Calculated properties

vdW-DF-cx gives Al4N2PSb (Cm) (on the lattice of Ga4N2PSb) an average DOS within approximately ±0.2 eV of the Fermi level of 0.234 states/eV per atom.
PBEsol+DMFT gives PdS$_{2}$O$_{5}$ (#15) a calculated E$_{gap}$ of 0.88 eV.
PBEsol gives Hf$_{3}$Co$_{2}$Cu$_{3}$ (#189) a formation energy per atom of -0.25 eV atom⁻¹.
HSE06+D3 gives C$_{2}$N$_{2}$Te (#64) a calculated min. direct gap of 4.253 eV and a hole effective mass (harmonic mean over directions) of 1.262 m_e.
HSE06 predicts that In$_{3}$Al$_{3}$P$_{4}$As$_{2}$ (#156) has a formation energy per atom of -0.48 eV atom⁻¹.
HSE06+D3(BJ) predicts that C$_{7}$H$_{7}$NO$_{3}$S (#2) (at p = 2 GPa) has a calculated E$_{gap}$ of 2.78 eV.
DD-r²SCANH gives YOI (R-3m) a calculated min. direct gap of 4.021 eV.
GAM gives Sc$_{2}$CoIn$_{8}$ (#123) an average DOS within approximately ±0.4 eV of the Fermi level of 0.487 states/eV per atom.
PBEsol gives Cs$_{2}$NiBr$_{5}$ (#123) (remark: doubtful: the gap is so narrow that the bands may be inverted) a hole effective mass (harmonic mean over directions) of 0.244 m_e.
r²SCAN-L predicts that Cu$_{3}$AsS$_{3}$Se (#38) (remark: doubtful: it includes the strain energy of another functional's geometry) has a configurational energy (Cm ordering taken as zero) of 1.442 meV atom⁻¹.
r2SCAN predicts that Cu$_{2}$CdCl$_{4}$ (#121) (constrained to the Cu$_{2}$ZnCl$_{4}$ lattice) has a calculated min. direct gap of 1.096 eV.
HSE12s predicts that C2H6Zn (P21/c) (at 6 GPa) has a calculated min. direct gap of 5.698 eV and a hole effective mass (harmonic mean over directions) of 1.420 m_e.
optPBE-vdW predicts that NiV$_{2}$Se$_{6}$ (#12) (constrained to the NiNb$_{2}$Se$_{6}$ lattice) has an average DOS within approximately ±0.2 eV of the Fermi level of 0.309 states/eV per atom.
r2SCAN predicts that wolframite NiWO$_{4}$ (at p = 8 GPa) has a calculated E$_{gap}$ of 1.49 eV. When NiWO4 (wolframite, P2/c) at ambient pressure is measured, the band gap is 2.97 eV.
r2SCAN predicts that BiS$_{2}$ (#12) has a calculated min. direct gap of 1.604 eV.
SCAN+rVV10 gives LiGe2 (R-3m) (+1% uniaxial strain along [0001]) an average DOS within approximately ±0.2 eV of the Fermi level of 0.339 states/eV per atom and a mean carrier speed at the Fermi energy of 7.014 10⁵ m/s.